At the HSE06 level, MoPd4 in R-3m (+1.5% biaxial strain in the (0001) plane) shows a theoretical band gap of 0.00 eV. At the HISS level, IrAgCu2 in P4/mmm (at 10 GPa) shows a theoretical band gap of 0.00 eV. According to r²SCAN, CaZn2As2 in P-3m1 has a theoretical band gap of 0.86 eV. According to LDA, Li3AgAu2At6 in P31m has a theoretical band gap of 0.27 eV. According to LAK, RhAg3Zn4 in P4/mmm has a theoretical band gap of 0.00 eV. At the HSE06 level, ZrNbMo in Imma shows a theoretical band gap of 0.00 eV. At the HSE06 level, CsCl-type RhMn shows a theoretical band gap of 0.00 eV. According to ωB97X, Y2Se3 in C2/m has a theoretical band gap of 6.43 eV. At the vdW-DF3-opt2 level, Zn3Al3Sb2AsSe3 in Cm shows a theoretical band gap of 0.43 eV. At the DD-r2SCANH level, LiN3 in R-3m shows a theoretical band gap of 6.97 eV. According to r²SCAN, MgSeO4 in I-4 has a theoretical band gap of 4.91 eV. According to GW (G0W0@HSE06), Sc2AlN3 in Immm (at 5 GPa) has a theoretical band gap of 1.79 eV. According to HSE06, Mg2ZrS3O in Cm has a theoretical band gap of 3.09 eV. According to SCAN, CrAu3 in Pm-3m has a theoretical band gap of 0.00 eV. According to revTPSS, B3PAsSb in P3m1 (-2.25% biaxial strain in the (0001) plane) (remark: doubtful: the gap is so narrow that the bands may be crossed or inverted) has a theoretical band gap of 0.12 eV. According to r²SCAN, W2Nb3C5 in P-6m2 has a theoretical band gap of 0.00 eV. At the HSE12s level, MgYAu2Zn2 in P-3m1 shows a theoretical band gap of 0.00 eV. At the SOGGA level, Pt3Cu in P63/mmc shows a theoretical band gap of 0.00 eV. At the optB86b-vdW level, Hg2Zn3S3Te2 in R3m shows a theoretical band gap of 0.00 eV. According to HSE06, TaWGe2 in Pm has a theoretical band gap of 0.00 eV. According to HSE06, LiScAlBiO6 in R3 has a theoretical band gap of 2.76 eV. According to HSE06, CaPb2Te3 in Immm has a theoretical band gap of 1.56 eV. At the PBEsol+D3 level, BBr3 in P63/m shows a theoretical band gap of 3.41 eV. At the r2SCAN+D3(BJ) level, TiZr3SSe7 in P3m1 (+1% biaxial strain in the (0001) plane, other dimensions held) shows a theoretical band gap of 0.35 eV.